First-principles data

Compound & Symmetry & Theory & Result & experimental value \\
\hline
ilmenite-type MnZnO3 & - & r2SCAN+U & mass density 5.72 g/cm^3; decomposition energy (negative if stable) 8 meV atom⁻¹ & - \\
La3Ni2Cu3 & Cmcm & r2SCAN meta-GGA & mass density 7.20 g/cm^3; decomposition energy (negative if stable) 4 meV atom⁻¹; cohesive energy (E_coh) 4.32 eV per atom; D(E_F) 0.63 per eV per atom & - \\
V5Ba5O14 & P-3m1 & r2SCAN meta-GGA & mass density 5.57 g/cm^3; decomposition energy (negative if stable) -2 meV atom⁻¹; cohesive energy (E_coh) 6.03 eV per atom & - \\
PbIr2Tb2 & C2/c & r2SCAN meta-GGA & mass density 13.66 g/cm^3; decomposition energy (negative if stable) 56 meV atom⁻¹; D(E_F) 0.67 per eV per atom & - \\
LiKF2 & P4/nmm & r2SCAN+rVV10 & mass density 2.71 g/cm^3; decomposition energy (negative if stable) 5 meV atom⁻¹; cohesive energy (E_coh) 4.16 eV per atom & - \\
MnCo4Ga3 & Fmm2 & r2SCAN meta-GGA & mass density 8.83 g/cm^3; decomposition energy (negative if stable) 24 meV atom⁻¹; cohesive energy (E_coh) 4.02 eV per atom; D(E_F) 0.35 per eV per atom & - \\
In24BiAs7O56 & C2 & r2SCAN meta-GGA & mass density 7.17 g/cm^3; decomposition energy (negative if stable) 40 meV atom⁻¹; cohesive energy (E_coh) 4.35 eV per atom & - \\
Bi2InAu3 & R-3m & r2SCAN+rVV10 & mass density 13.95 g/cm^3; decomposition energy (negative if stable) 126 meV atom⁻¹; cohesive energy (E_coh) 3.17 eV per atom; D(E_F) 0.36 per eV per atom & - \\
ScTa2O6 & P321 & r2SCAN meta-GGA & mass density 8.05 g/cm^3; decomposition energy (negative if stable) 101 meV atom⁻¹; cohesive energy (E_coh) 7.29 eV per atom; D(E_F) 0.33 per eV per atom & - \\
NiRh14 & P42/mnm & r2SCAN meta-GGA & mass density 11.77 g/cm^3; decomposition energy (negative if stable) 214 meV atom⁻¹; cohesive energy (E_coh) 5.17 eV per atom; D(E_F) 1.38 per eV per atom & - \\
InAgTi4 & Cmmm & r2SCAN meta-GGA & mass density 6.45 g/cm^3; decomposition energy (negative if stable) 8 meV atom⁻¹; cohesive energy (E_coh) 4.14 eV per atom; D(E_F) 0.58 per eV per atom & - \\
Ir2Sc2O7 & Fd-3m & r2SCAN meta-GGA & mass density 8.14 g/cm^3; decomposition energy (negative if stable) 88 meV atom⁻¹; cohesive energy (E_coh) 6.00 eV per atom; D(E_F) 0.23 per eV per atom & - \\
RhTaGe & Pnma & r2SCAN meta-GGA & mass density 12.95 g/cm^3; decomposition energy (negative if stable) 31 meV atom⁻¹; cohesive energy (E_coh) 6.32 eV per atom; D(E_F) 0.17 per eV per atom & - \\
VMg4O5 & I4/m & r2SCAN+U & mass density 3.99 g/cm^3; decomposition energy (negative if stable) 12 meV atom⁻¹ & - \\
monoclinic TiLi2O3 & - & r2SCAN meta-GGA & mass density 3.46 g/cm^3; decomposition energy (negative if stable) -56 meV atom⁻¹; cohesive energy (E_coh) 5.60 eV per atom & density 3.42 g/cm³ \\
InZn4Cu15 & P4/mmm & r2SCAN meta-GGA & mass density 8.98 g/cm^3; decomposition energy (negative if stable) 15 meV atom⁻¹; cohesive energy (E_coh) 3.39 eV per atom; D(E_F) 0.27 per eV per atom & - \\